DFT results

1. VW2O8 in C2/m: r²SCAN+rVV10 E_exf 38.5 meV/Å^2, exfoliation energy per unit area without the van der Waals term 22.3 meV/Å^2
2. monoclinic Au₃Rb₃I₈ in #15: hybrid DFT (HSE06) calculated band-gap energy 1.3 eV
3. monoclinic MoNbSi₄ in #3: DFT (r2SCAN) E_f -0.5 eV per atom
4. orthorhombic ScSbO₃ in #59: G₀W₀@r²SCAN, before the exciton calculated G0W0 band gap without excitonic effects 3.96 eV